Computed values

With DD-PBE0, we obtain for F on O's site in amorphous In-Ga oxide (In:Ga = 1:2) (mean over sites, Fermi level at the conduction band minimum, against ½F2 and ½O2) (remark: a learned potential made the glass; not checked against measurements; some sites trap no further electrons) a formation energy in charge state +1 of -0.07 eV.
With r²SCAN+rVV10//rev-vdW-DF2, we obtain for SiHI2* on Co–Si-terminated CoSi(100) with 1.9 preadsorbed Cp groups per nm² (A = 1.56 nm²) (remark: the same calculation in rev-vdW-DF2 missed its lab check on clean surfaces; the slab's lower magnetic state isn't used) a formation energy (gas-phase references: HI, SiH4, H2) of -3.91 eV.
With DFT-r2SCAN, we obtain for an O vacancy near the interface of orthorhombic HfO2(100) on amorphous SiO2 (3.0 Å into the orthorhombic HfO2 from interface 1, at a site bonded to 4 Hf, Fermi level at the VBM of orthorhombic HfO2, against O2 molecules) (remark: one site in one model; not checked against measurements) a defect formation energy in charge state +2 of -0.01 eV, a defect formation energy in charge state +1 of 3.26 eV, a defect formation energy in charge state 0 of 6.67 eV, a defect formation energy in charge state -1 of 11.24 eV and a defect formation energy in charge state -2 of 15.71 eV.
With DFT-HSE06, we obtain for interstitial oxygen near the interface between amorphous HfO2 and the underlying amorphous InGa3Zn2O8 (1.0 Å into the amorphous InGa3Zn2O8 from interface 2, bonded to 1 Hf + 1 In + 2 O at charge +2, bonded to 2 Hf + 1 In at charge -2, Fermi level at the VBM of amorphous InGa3Zn2O8, against O2 molecules) (remark: one site in one model; not converged with the cell's size; not checked against measurements) a defect formation energy in charge state +2 of -0.66 eV.
With RPBE//rev-vdW-DF2, we obtain for atomic O adsorbed on Rh(211) precovered with 1.7 (EtCp) per nm² (1.78 nm² cell) (remark: the same calculation in rev-vdW-DF2 missed its lab check on clean surfaces) a formation energy referenced to gas-phase H2O and H2 of 0.18 eV.
With HISS, we obtain for interstitial O near the interface of Al2O3 on 4H-SiC(0001) (5.0 Å into the 4H-SiC from interface 2, the C face, (000-1), of 4H-SiC against Al2O3, bonded to 1 C + 2 Si at charge +2, bonded to 3 Si at charge -2, Fermi level at the VBM of 4H-SiC, against O2 molecules) (remark: one site in one model; not checked against measurements) a defect formation energy in charge state +2 of 0.15 eV, a defect formation energy in charge state +1 of 0.01 eV, a defect formation energy in charge state 0 of 0.53 eV and a defect formation energy in charge state -2 of 6.85 eV.
With DFT-r2SCAN, we obtain for V_O in a-In-Si-O (In:Si = 14:1) (site mean, E_F set to the CBM, μ = ½E(O2)) (remark: a learned potential made the glass; not checked against measurements; some of its traps are shallow in r2SCAN, and may ionise in a larger cell) a formation energy in charge state 0 of 3.57 eV.
Calculations on Ti(N(CH3)2)2(HCl)N adsorbed on the mixed N/Ti-terminated (100) surface of TiN with optB88-vdW//rev-vdW-DF2 (remark: the same calculation in rev-vdW-DF2 missed its lab check; some starts fell apart, so it may be short-lived) yield a ΔE_f (vs. Ti(s), CH4(g), NH3(g), HCl(g), H2(g)) of -0.15 eV.
With HISS, we obtain for interstitial oxygen near the interface of SiO2 with Si0.5Ge0.5(001) pseudomorphically strained to Si (0.1 Å into the Si0.5Ge0.5 from interface 1, bonded to 2 Si at charge 0, bonded to 2 Si at charge -2, Fermi level at the VBM of Si0.5Ge0.5, against O2 molecules) (remark: one site in one model; not checked against measurements) a defect formation energy in charge state 0 of -4.21 eV.
Calculations on interstitial oxygen near the interface between amorphous HfO2 and the underlying amorphous Al2O3 (on the a-Al2O3 side, 5.1 Å from interface 2, bonds: 2 O at charge +2, 3 Al at charge -2, Fermi level at the valence band maximum of a-HfO2, chemical potential from O2 molecules) with DFT-r2SCAN (remark: one site in one model; its depth differs with its charge; not checked against measurements) yield a defect formation energy in charge state +2 of 1.03 eV and a defect formation energy in charge state +1 of 1.20 eV.
With RPBE//rev-vdW-DF2, we obtain for Hf(CH3)2Cp adsorbed on Hf/N-terminated HfN(100) (remark: the same calculation in rev-vdW-DF2 missed its lab check) a formation energy w.r.t. Hf(s) + CH4(g) + H2(g) of 6.53 eV.
With HSE06 (relaxed in HSE06), we obtain for an O vacancy holding one H in amorphous In-Sn-Zn oxide (In:Sn:Zn = 1:1:1) (mean over sites, Fermi level at the conduction band minimum, against ½O2 and ½H2) (remark: a learned potential made the glass; not checked against measurements) a formation energy in charge state +1 of 2.97 eV.
Calculations on interstitial C near the interface of SiO2 on the polar faces of 4H-SiC (model 3) (5.0 Å into the amorphous SiO2 from interface 2, the C face, (000-1), of 4H-SiC against SiO2, bonded to 1 O + 1 Si at charge +2, bonded to 1 O + 2 Si at charge -2, Fermi level at the VBM of 4H-SiC, against graphite) with DFT-HSE06 (remark: one site in one model; includes a wider rearrangement of the stack; not converged with the cell's size; not checked against measurements) yield a defect formation energy in charge state +2 of 3.70 eV.
Calculations on V_O near the a-SiO2/β-Ga2O3(-201) interface (1.7 Å into the β-Ga2O3 from interface 2, at a site bonded to 3 Ga, Fermi level at the VBM of β-Ga2O3, against O2 molecules) with HISS (remark: one site in one model; a nearby site is lower; a lower state of another sort isn't counted; not converged with the cell's size; not checked against measurements) yield a defect formation energy in charge state +2 of -3.12 eV.
With RPBE//rev-vdW-DF2, we obtain for CH3CHOH adsorbed on Ru(0001) precovered with 5.9 Cl per nm² (1.02 nm² cell) (remark: the same calculation in rev-vdW-DF2 missed its lab check on clean surfaces) a formation energy (gas-phase references: CH4, H2O, H2) of 2.78 eV and a shift in adsorption energy vs. the clean surface (positive if weaker) of 0.31 eV.
With rev-vdW-DF2, we obtain for SiH3/CoSi2(111) (Si-terminated) with 3.4 EtCp/nm² preadsorbed (A = 1.49 nm²) (remark: this method missed its lab check on clean surfaces; the surface itself rearranges; the layer has a lower arrangement that the search missed) a formation energy referenced to gas-phase SiH4 and H2 of -0.64 eV.